{"compound": "LiAcTh2N4", "space_group": "Cmcm", "method": "DFT-HSE06", "computed E_gap [eV]": 1.49}
{"compound": "CsSrVI6", "space_group": "C2", "method": "r2SCAN+U+rVV10", "size of the Sr NMR quadrupolar coupling CQ [MHz]": 16.0, "highest Sr NQR frequency [MHz]": 2.61, "V-site Vzz [×10²¹ V/m²]": 6.95, "V quadrupolar asymmetry parameter ηQ": 0.08, "size of the V NMR quadrupolar coupling CQ [MHz]": 8.74, "highest V NQR frequency [MHz]": 1.87}
{"compound": "zirconium(II) bromide", "space_group": "No. 2", "method": "DFT-HSE06", "computed E_gap [eV]": 1.05}
{"compound": "LaCu3Se3", "space_group": "No. 162", "method": "r2SCAN shifted to the HSE06 gap", "computed optical absorption onset relative to Eg [eV]": 0.45, "direct optical absorption onset E_onset at 10 μm⁻¹ [eV]": 2.48, "direct absorption coefficient at 589 nm [per μm]": 0.33, "photovoltaic efficiency limit of a 0.5 μm film from direct optical transitions [%]": 14.8}